Simulation summary

With DFT (r2SCAN), we obtain for VIrPt2 (space group P4/mmm) a theoretical E_g of 0.00 eV.